First-principles data

When BiS2 (C2/m) is calculated with HSE06+D3, the mean Bi-site bond distance (CN = 5) is 2.761 Å.